DFT results

crystal & space group & case & method & remark & result & experiment \\
\hline
HfZrTiNi & I4/mmm & - & PET-OMat-S (machine-learned potential) & - & transverse acoustic velocity v$_{T}$ in polycrystalline form 2.109 km/s; θ$_{D}$ from elastic constants 269.6 K & - \\
Pd$_{2}$CeSi$_{2}$ & I4/mmm & - & HISS & - & electronic DOS in a window of about ±0.2 eV centered on the Fermi energy 0.362 states/eV per atom; near-E$_{F}$ spin polarization -1.89 %; largest local spin magnetic moment μ$_{spin}$ 0.982 μB & ordered moment 0.7 μB (for Ce) \\
Cs4ZnCd3As4 & I-42m & - & PBEsol & - & E$_{form}$ -0.41 eV/atom & - \\
Al$_{2}$Y$_{6}$O(111) & Fm$\bar{3}$m & d$_{slab}$ = 10.9 Å & PBEsol & - & surface formation energy 1.21 J/m² & - \\
CdI$_{3}$ & C2 & Br substitutional on I (site 2 of 4), sublattice concentration 1/36 & HSE12s & - & computed maximum gap around the Fermi energy 2.611 eV; computed HOMO-LUMO energy gap ΔE$_{HL}$ 2.611 eV & - \\
wurtzite BN & - & As substitutional on N, sublattice concentration 1/36 & SevenNet-l3i5+D3(BJ) (machine-learned potential) & - & substitutional energy 8.70 eV & - \\
Au$_{2}$Zr(100) & I4/mmm & d$_{slab}$ = 7.1 Å & r2SCAN+SOC & - & surface formation energy 1.93 J/m² & - \\
SnNi$_{8}$Mg$_{3}$ & Cm & neutral missing Mg atom (next to 4 Mg and 12 Ni), 36 atoms per supercell, pure elements as reference & PET-OMat-S (machine-learned potential) & - & energy of formation 2.21 eV & - \\
ZnSe & R3m & neutral missing Zn atom (site 2 of 4), Se-rich limit, 32-atom supercell & r2SCAN & - & energy of formation 1.96 eV & - \\
PdIr$_{2}$Si$_{2}$(100) & P4/mbm & d$_{slab}$ = 7.0 Å & HSEsol+SOC & - & work function φ 5.10 eV & - \\
MoCuO$_{4}$(110) & Cmcm & d$_{slab}$ = 9.6 Å & r2SCAN & - & mean distance to the closest neighbouring atom 1.761 angstrom; slab thickness d between the centres of the outermost atoms 8.011 angstrom; shortest interatomic contact 1.736 angstrom & - \\
CuSr$_{2}$Ba & - & (11$\bar{2}$0) thin film, ≈9-Å-thick layer with the outermost Ba substituted by Ca, indices in the ordered crystal's lattice basis & rev-vdW-DF2 & - & work function φ 2.66 eV & - \\
ZnMg$_{4}$Se$_{5}$(11$\bar{2}$0) & R3m & d$_{slab}$ = 6.2 Å & HSE06 & - & mean distance to the closest neighbouring atom 2.485 angstrom; slab thickness d between the centres of the outermost atoms 4.439 angstrom; shortest interatomic contact 2.384 angstrom & - \\
HfNi$_{2}$Ge$_{2}$(100) & I4/mmm & d$_{slab}$ = 7.6 Å & WC & - & electronic DOS in a window of about ±0.2 eV centered on the Fermi energy 0.917 states/eV per atom & - \\
LaH$_{2}$I & R$\bar{3}$m & 2D form, thickness 1 layer & MGGAC & - & CBM effective mass 1.29 m_0 & - \\
GeBi$_{2}$Sb$_{2}$Te$_{7}$ & P$\bar{3}$m1 & neutral missing Sb atom, 36 atoms per supercell, pure elements as reference & PET-OMat-S (machine-learned potential) & doubtful: it includes the strain energy of another functional's geometry & energy of formation 1.11 eV & - \\
Fe$_{2}$MnSi & Fm$\bar{3}$m & Ru substitutional on Fe, sublattice concentration 1/16 & r2SCAN & doubtful & electronic DOS in a window of about ±0.4 eV centered on the Fermi energy 0.577 states/eV per atom; near-E$_{F}$ spin polarization 69.42 %; net spin magnetic moment per cell 24.09 μB; largest local spin magnetic moment μ$_{spin}$ 2.757 μB & - \\
Ti$_{5}$Ge$_{3}$ & P6$_{3}$/mcm & Rh substitutional on Ti (15-fold site), sublattice concentration 1/20 & r2SCAN & - & electronic DOS in a window of about ±0.4 eV centered on the Fermi energy 0.717 states/eV per atom & - \\
PdFe$_{4}$Hf$_{5}$(101) & P4/mmm & d$_{slab}$ = 9.1 Å & r2SCAN & doubtful & net magnetization 0.02 μB/atom & - \\
CeCs$_{2}$I$_{5}$Br & Cm & - & PBEsol & - & energy relative to the composition-weighted average of Cs$_{2}$CeBr$_{6}$ and Cs$_{2}$CeI$_{6}$ in their P$\bar{3}$m1 forms 2.332 meV atom⁻¹ & - \\
Cu$_{3}$Ag$_{4}$(100) & I4mm & d$_{slab}$ = 7.1 Å & HISS & - & work function φ 4.20 eV & - \\
Yb5Si3 & P63/mcm & (10-11) surface, 11.9 Å film & HISS & - & electronic DOS in a window of about ±0.2 eV centered on the Fermi energy 0.377 states/eV per atom & - \\
MoAg$_{2}$Br$_{6}$ & R$\bar{3}$ & 2D form, thickness 1 layer & HSE06 & doubtful & EA 6.48 eV & - \\
ZnMg$_{2}$Te$_{3}$(010) & Cc & d$_{slab}$ = 6.7 Å & HSE06 & - & mean distance to the closest neighbouring atom 2.655 angstrom; slab thickness d between the centres of the outermost atoms 4.860 angstrom; shortest interatomic contact 2.588 angstrom & - \\